Computed values

We ran revPBE on the (11-20) facet of trigonal AlAs₃BGa [P3m1] (9.6 Å film) (remark: doubtful: it includes the strain energy of another functional's geometry) and found that its surface energy per unit area is 0.32 J/m². We ran DFT (PBE) on the (11-20) facet of trigonal Ga₂PSb [P3m1] (4.1 Å film) and found that its surface energy per unit area is 0.32 J/m². When the (110) facet of rock salt lanthanum phosphide [Fm-3m] (12.7 Å film) is calculated with LDA+SOC (remark: doubtful: it includes the strain energy of another functional's geometry), the surface energy per unit area is 1.36 J/m². When the (001) facet of monoclinic GeSiTi [C2/c] (6.5 Å film) is calculated with DFT (PBEsol), the surface energy per unit area is 1.94 J/m². We ran PET-OMAD-S (machine-learned potential) on the (010) facet of orthorhombic AsNbPTa [Imm2] (5.1 Å film) and found that its surface energy per unit area is 2.66 J/m². We ran DFT (PBE) on the (11-20) facet of hexagonal CuGeLa [P6₃/mmc] (6.4 Å film) (remark: doubtful: it includes the strain energy of another functional's geometry) and found that its surface energy per unit area is 1.40 J/m². When the (100) surface of In [I4/mmm] (6.7 Å film) is calculated with PET-MAD-S 1.6 (machine-learned potential), the surface energy per unit area is 0.41 J/m². In the lab, In (I4/mmm) shows a mean surface energy of 0.63 J/m² (generally measured just below melting point). We ran r2SCAN meta-GGA on the (010) facet of orthorhombic As₂Ga₃P [Imm2] (18.0 Å film) (remark: doubtful: it includes the strain energy of another functional's geometry) and found that its surface energy per unit area is 0.73 J/m². We ran DFT (PBEsol) on the (11-20) facet of rhombohedral aluminum carbide (5.0 Å film) and found that its surface energy per unit area is 2.11 J/m². When the (100) surface of Cd4HgTe5 [I-4] (20.5 Å film) is calculated with r2SCAN+D4 (remark: doubtful: it includes the strain energy of another functional's geometry), the surface energy per unit area is 0.57 J/m². When the (11-20) facet of rhombohedral AlAsGaN [R3m] (7.1 Å film) is calculated with r2SCAN+rVV10 (remark: doubtful: it includes the strain energy of another functional's geometry), the surface energy per unit area is 0.38 J/m². We ran DFT (PBEsol) on the (11-20) facet of rhombohedral Cu₂O₆WZr [R-3] (5.2 Å film) and found that its surface energy per unit area is 0.59 J/m². We ran PET-MAD-S 1.6 (machine-learned potential) on the (010) facet of monoclinic Pb₃Se₂Te [P2₁/m] (8.8 Å film) and found that its surface energy per unit area is 0.27 J/m². When the (110) facet of cubic AgInLiPd [F-43m] (4.5 Å film) is calculated with DFT (PBE) (remark: doubtful: it includes the strain energy of another functional's geometry), the surface energy per unit area is 0.79 J/m². We ran DFT (PBEsol) on the (101) facet of tetragonal As₂Co₂Eu [I4/mmm] (7.4 Å film) and found that its surface energy per unit area is 1.24 J/m². We ran rigid-ion Morse (force field) on the (100) facet of monoclinic MgSiO₃ (magnesium metasilicate) [C2/m] (12.3 Å film) and found that its surface energy per unit area is 0.89 J/m². We ran SevenNet-0 (machine-learned potential) on the (11-20) facet of trigonal AgCl₂Cu [P3m1] (7.9 Å film) and found that its surface energy per unit area is 0.04 J/m². We ran PBE+D3 on the (010) facet of monoclinic Cd₃SSeTe [Cm] (8.7 Å film) (remark: doubtful: it includes the strain energy of another functional's geometry) and found that its surface energy per unit area is 0.42 J/m². We ran r2SCAN meta-GGA on the (11-20) facet of trigonal Cd₂HgS₂Te [P3m1] (6.4 Å film) and found that its surface energy per unit area is 0.29 J/m². We ran MACE-MPA-0 (machine-learned potential) on the (110) surface of Li2RhGa [F-43m] (4.2 Å film) and found that its surface energy per unit area is 0.83 J/m². When the (10-10) facet of hexagonal BiCu [P6₃/mmc] (15.0 Å film) is calculated with PBE+D3(BJ) (remark: doubtful: it includes the strain energy of another functional's geometry), the surface energy per unit area is 0.91 J/m². When the (100) facet of orthorhombic GeO₄Sn [Cmmm] (6.5 Å film) is calculated with SevenNet-l3i5 (machine-learned potential), the surface energy per unit area is 0.76 J/m². When the (100) surface of Ga2InPAs2 [I-4m2] (6.1 Å film) is calculated with DFT (PBE) (remark: doubtful: it includes the strain energy of another functional's geometry), the surface energy per unit area is 0.58 J/m². We ran RPBE on the (100) facet of orthorhombic CGeSi₂ [Pmn2₁] (8.6 Å film) (remark: doubtful: it includes the strain energy of another functional's geometry) and found that its surface energy per unit area is 0.81 J/m².